Computed values

compound & case & method & remark & result \\
\hline
amorphous organosilica (SiCOH) with a quarter of its siloxane linkages replaced by Si-CH$_2$-Si (represented by Si$_{32}$C$_{16}$O$_{48}$H$_{32}$) & reaction Si-C + H2O → Si-OH + H-C of one molecule with one Si-C bond, at one 1.86 Å bond picked for a low transition state, with the attacked Si bonded to 3 O and 1 C, and the leaving C to 2 H and 2 Si at angles of 110°, 110° and 112° to the bond, with the molecule beside it, before it reacts & r²SCAN+rVV10 & the glass is a bond-switching model & separation between the Si under attack and the departing C 1.85 Å; d(Si–O) between the attacked atom and the O from the molecule 4.25 Å; distance between the O of the molecule and the transferred H 0.97 Å; separation between the departing carbon and the hydrogen being transferred 4.03 Å \\
amorphous SiOCN with 11% H (modelled as Si40O40N18C10H14) & reaction Si-C + H2 → Si-H + H-C of one molecule with one Si-C bond, at one 1.98 Å bond picked for a low product, with the attacked Si bonded to 3 O and 1 C, and the leaving C to 2 H and 2 Si at angles of 101°, 102° and 140° to the bond, in the product & r²SCAN+rVV10 & the glass is a bond-switching model & separation between the Si under attack and the departing C 4.11 Å; distance between the attacked Si and the attacking H of the molecule 1.46 Å; distance between the molecule's attacking and transferred hydrogen atoms 1.88 Å; separation between the departing carbon and the hydrogen being transferred 1.09 Å \\
non-crystalline SiCN hydrogenated to 39 at.% H (cell formula Si$_{36}$N$_{22}$C$_{28}$H$_{54}$) & reaction Si-C + HF → Si-F + H-C of one molecule with one Si-C bond, at one 1.92 Å bond picked for a low transition state, with the attacked Si bonded to 2 N and 2 C, and the leaving C to 1 H and 3 Si at angles of 93°, 102° and 146° to the bond, with the molecule beside it, before it reacts & r²SCAN+rVV10 & the glass is a bond-switching model & separation between the Si under attack and the departing C 1.95 Å; d(Si–F) between the attacked atom and the F from the molecule 3.17 Å; distance between the F of the molecule and the transferred H 0.96 Å; separation between the departing carbon and the hydrogen being transferred 1.93 Å \\
a-SiC:H with 42 at.% H (modeled as Si$_{40}$C$_{44}$H$_{60}$) & reaction Si-CH3 + HF → Si-F + CH4 of one molecule with one Si-CH3 bond, at one 1.86 Å bond picked as typical, with the attacked Si bonded to 4 C, and the leaving C to 3 H and 1 Si at angles of 107°, 113° and 114° to the bond, with the molecule beside it, before it reacts & r²SCAN+rVV10 & the glass is a bond-switching model & separation between the Si under attack and the departing C 1.86 Å; d(Si–F) between the attacked atom and the F from the molecule 4.50 Å; distance between the F of the molecule and the transferred H 0.96 Å; separation between the departing carbon and the hydrogen being transferred 2.83 Å \\
methylated silica glass (SiCOH) with three Si atoms for every two methyl groups (simulation cell Si$_{27}$C$_{18}$O$_{45}$H$_{54}$) & reaction Si-CH3 + HCl → Si-Cl + CH4 of one molecule with one Si-CH3 bond, at one 1.84 Å bond picked for a low transition state, with the attacked Si bonded to 3 O and 1 C, and the leaving C to 3 H and 1 Si at angles of 109°, 112° and 112° to the bond, with the molecule beside it, before it reacts & r²SCAN+rVV10 & the glass is a bond-switching model & separation between the Si under attack and the departing C 1.84 Å; d(Si–Cl) between the attacked atom and the Cl from the molecule 3.73 Å; distance between the Cl of the molecule and the transferred H 1.32 Å; separation between the departing carbon and the hydrogen being transferred 3.29 Å \\
non-crystalline SiCN hydrogenated to 21 at.% H (cell formula Si$_{46}$N$_{32}$C$_{26}$H$_{28}$) & reaction Si-C + NH3 → Si-NH2 + H-C of one molecule with one Si-C bond, at one 1.96 Å bond picked for a low transition state, with the attacked Si bonded to 1 H and 3 C, and the leaving C to 4 Si at angles of 87°, 99° and 117° to the bond, in the product & r²SCAN+rVV10 & the glass is a bond-switching model & separation between the Si under attack and the departing C 3.39 Å; d(Si–N) between the attacked atom and the N from the molecule 1.74 Å; distance between the N of the molecule and the transferred H 2.44 Å; separation between the departing carbon and the hydrogen being transferred 1.10 Å \\
organosilica glass (SiCOH) with equimolar CH3 and Si (model composition Si$_{22}$C$_{22}$O$_{33}$H$_{66}$) & reaction Si-CH3 + H2O → Si-OH + CH4 of one molecule with one Si-CH3 bond, at one 1.85 Å bond picked for a low transition state, with the attacked Si bonded to 2 O and 2 C, and the leaving C to 3 H and 1 Si at angles of 111°, 111° and 113° to the bond, with the molecule beside it, before it reacts & r²SCAN+rVV10 & the glass is a bond-switching model & separation between the Si under attack and the departing C 1.85 Å; d(Si–O) between the attacked atom and the O from the molecule 4.74 Å; distance between the O of the molecule and the transferred H 0.97 Å; separation between the departing carbon and the hydrogen being transferred 3.83 Å \\
amorphous silicon oxycarbide with 9% C and no H (modelled as Si42C10O64) & reaction Si-C + H2 → Si-H + H-C of one molecule with one Si-C bond, at one 1.92 Å bond picked as typical, with the attacked Si bonded to 2 O and 2 C, and the leaving C to 4 Si at angles of 100°, 110° and 113° to the bond, in the product & r²SCAN+rVV10 & the glass is a bond-switching model & separation between the Si under attack and the departing C 3.34 Å; distance between the attacked Si and the attacking H of the molecule 1.42 Å; distance between the molecule's attacking and transferred hydrogen atoms 3.14 Å; separation between the departing carbon and the hydrogen being transferred 1.11 Å \\